compound, space group, system, functional, result
Hf2 N3 Zr2, "C2/m, monoclinic", "(001)-oriented surface, 10.8 Å slab", r2SCAN meta-GGA, mean density of states in a window of roughly ±0.2 eV centred on E_F 0.429 states/eV per atom
Ba2 Bi2 In3, "C2/m, monoclinic", "(100)-oriented surface, 5.8 Å slab", optB88-vdW, mean density of states in a window of roughly ±0.2 eV centred on E_F 0.366 states/eV per atom
Rh1 Ru4 Ti5, "P4/mmm, tetragonal", "(110)-oriented surface, 4.3 Å slab", r2SCAN meta-GGA, mean density of states in a window of roughly ±0.2 eV centred on E_F 0.636 states/eV per atom
Ru1 Ta2, "I4/mmm, tetragonal", "(001)-oriented surface, 9.7 Å slab", HISS+SOC, mean density of states in a window of roughly ±0.2 eV centred on E_F 0.774 states/eV per atom
Al1 Pt1 Ru1 Ti1, "P4mm, tetragonal", -, GGA-PBEsol, mean density of states in a window of roughly ±0.2 eV centred on E_F 0.543 states/eV per atom; mean magnitude of the group velocity on the Fermi surface 3.276 10⁵ m/s; G_VRH 85.90 GPa; E_Hill 227.7 GPa; C11 287.5 GPa; C12 203.1 GPa
Co1 Ga1 Ge1, -, "slab cut parallel to the (110) plane, slab thickness of about 10 Å, surface indexed in the ordered cell", DFT-LDA, mean density of states in a window of roughly ±0.2 eV centred on E_F 0.679 states/eV per atom
Ag1 Ta8, "I4/mmm, tetragonal", "(110)-oriented surface, 13.6 Å slab", r2SCAN meta-GGA, mean density of states in a window of roughly ±0.2 eV centred on E_F 1.047 states/eV per atom
Al3 Ni1, "Pnma, orthorhombic", "(001)-oriented surface, 9.6 Å slab", BEEF-vdW, mean density of states in a window of roughly ±0.2 eV centred on E_F 0.353 states/eV per atom
Ga2 Pt1 Zr1, "Pnma, orthorhombic", "(001)-oriented surface, 9.8 Å slab", r²SCAN+SOC, mean density of states in a window of roughly ±0.2 eV centred on E_F 0.530 states/eV per atom
beta-ZrSi, -, "(100)-oriented surface, 7.5 Å slab", HISS, mean density of states in a window of roughly ±0.2 eV centred on E_F 0.520 states/eV per atom
Cu2 In1 Zr1, -, "slab cut parallel to the (110) plane, ~9 Å thick, outermost Cu replaced by Au", GGA-PBEsol, mean density of states in a window of roughly ±0.2 eV centred on E_F 0.598 states/eV per atom
Lu1 P1 Pt1, "P-6m2, hexagonal", "(11-20)-oriented surface, 4.1 Å slab", GGA-PBEsol, mean density of states in a window of roughly ±0.2 eV centred on E_F 0.644 states/eV per atom
La6CSb2, Fm-3m, "(111) surface, 11.5 Å film", r²SCAN+D3(BJ), mean density of states in a window of roughly ±0.2 eV centred on E_F 1.134 states/eV per atom
Al1 C1 Mo2, "R3m, rhombohedral", "(11-20)-oriented surface, 6.0 Å slab", DFT-LDA, mean density of states in a window of roughly ±0.2 eV centred on E_F 0.885 states/eV per atom
Ti5 W1 Zn2, "I4/mmm, tetragonal", "(100)-oriented surface, 11.3 Å slab", r²SCAN+SOC, mean density of states in a window of roughly ±0.2 eV centred on E_F 1.347 states/eV per atom
Al6 Nb1 Ti1, "C2/m, monoclinic", "(010)-oriented surface, 5.7 Å slab", GGA-PBEsol, mean density of states in a window of roughly ±0.2 eV centred on E_F 0.787 states/eV per atom
Ni1 Pd2 Sc3, "P-3m1, trigonal", "(10-10)-oriented surface, 7.9 Å slab", SG4, mean density of states in a window of roughly ±0.2 eV centred on E_F 0.890 states/eV per atom
Ti2Se, C2/m, "(110) surface, 9.8 Å film", HISS, mean density of states in a window of roughly ±0.2 eV centred on E_F 0.388 states/eV per atom
Ba8 Pd2 Pt3, "C2/m, monoclinic", "(110)-oriented surface, 15.3 Å slab", r2SCAN meta-GGA, mean density of states in a window of roughly ±0.2 eV centred on E_F 0.519 states/eV per atom
Ti3Mo2, R-3m, -, r²SCAN+SOC, mean density of states in a window of roughly ±0.2 eV centred on E_F 1.181 states/eV per atom
Co3 Rh1 Ru2, "P3m1, trigonal", -, HSE06 hybrid DFT, mean density of states in a window of roughly ±0.2 eV centred on E_F 0.500 states/eV per atom; spin polarization P close to the Fermi level -2.02 %; maximum site-projected spin moment 2.243 μB
Al2 C2 La1, "P-3m1, trigonal", "(10-11)-oriented surface, 11.0 Å slab", r2SCAN meta-GGA, mean density of states in a window of roughly ±0.2 eV centred on E_F 0.258 states/eV per atom
Ag1 Ru2 Y4, "R-3m, rhombohedral", -, r2SCAN meta-GGA, mean density of states in a window of roughly ±0.2 eV centred on E_F 0.484 states/eV per atom
Al1 Ga1 La1 Zn2, "Imm2, orthorhombic", "(100)-oriented surface, 10.5 Å slab", r²SCAN+SOC, mean density of states in a window of roughly ±0.2 eV centred on E_F 0.520 states/eV per atom